Ba5SnBi2 [Pnma] / r2SCAN / r2SCAN band gap without spin-orbit coupling: 0.67 eV
Pd1 S4 U2 [Fdd2] / r2SCAN / effective DOS N_v (T = 300 K): 1.1e+20 cm^-3 / energy separation to the next valence band of the same spin: 0.14 eV / energy distance to the opposite-spin VBM: 0.11 eV